First-principles data

La2NiVO6 (space group R-3), at 4.5 GPa
functional: MVS
N(E) within ~0.2 eV of E_F: 0.521 states/eV per atom
DOS spin polarization near E_F: -100 %
highest spin moment of any atom: 1.605 μB

UFe4Si4 (space group I4/m)
functional: r²SCAN
remark: not the ground state
N(E) within ~0.2 eV of E_F: 0.734 states/eV per atom
DOS spin polarization near E_F: -28.77 %
highest spin moment of any atom: 2.349 μB